DFT results

With HSE06 + spin-orbit coupling, we obtain for free holes in CsSbClF3 (No. 121) a highest power factor over relaxation time (300 K) of 8.1 ×10¹⁰ W/(m K² s), a highest power factor over relaxation time (600 K) of 9.9 ×10¹⁰ W/(m K² s) and a highest power factor over relaxation time (900 K) of 8.9 ×10¹⁰ W/(m K² s). Calculations on La2NiPtO6 (No. 14) with r²SCAN+U yield a rms displacement at 298 K (Pt, a) of 0.055 Å, a rms displacement at 298 K (Pt, b) of 0.054 Å, a rms displacement at 298 K (Pt, c) of 0.053 Å, a rms displacement at 298 K (O, a) of 0.083 Å, a rms displacement at 298 K (O, b) of 0.088 Å and a rms displacement at 298 K (O, c) of 0.083 Å. Calculations on hafnium pyroarsenate (HfAs2O7) (No. 15) with r²SCAN yield an electronic permittivity of 3.21, an ionic permittivity of 6.66, a refractive index of 1.79, a birefringence of 0.069, a reflectance below the gap of 0.080 and an electronic polarisability of 14.2 Å³ per formula unit. Calculations on free holes in Ca3AsP (No. 14) with HSE06 + spin-orbit coupling yield a highest power factor over relaxation time (300 K) of 7.2 ×10¹⁰ W/(m K² s), a highest power factor over relaxation time (600 K) of 23 ×10¹⁰ W/(m K² s) and a highest power factor over relaxation time (900 K) of 36 ×10¹⁰ W/(m K² s).